DFT results

alpha-MgH2 [P42/mnm] by vdW-DF2 → computed smallest direct gap 5.02 eV